Calculated properties

compound	case	theory	remark	mean electrostatic potential at the upper layer's atoms minus the lower's [mV]
AbC/AcB structure of antiparallel (AP) bilayer PtS2	at -4% biaxial strain, sites lettered from the bottom, anions in capitals	rev-vdW-DF2 with spin-orbit coupling	not checked against measurements	85.2